First-principles data

- Si dangling bond (backed by two N and one O) with Sb in place of the Si near the interface of SiO2 on Si3N4, at a depth of 0.7 Å in amorphous Si₃N₄ from interface 2: r2SCAN (remark: one site in one model; the glass itself may hold the carrier; the same calculation in HSE06 missed its lab check) (-1/-2) charge transition level above the a-Si₃N₄ VBM 2.93 eV